| formula | space group | method | result |
|---|---|---|---|
| YAu3Si2 | P6/mmm | hybrid DFT (HSE06) | bulk modulus B 117 GPa |
| CoLaSn | P4/nmm, No. 129 | MACE-MPA-0 (machine-learned potential) | single-crystal elastic constant C44 14.79 GPa; Poisson's ratio (Hill) 0.303 |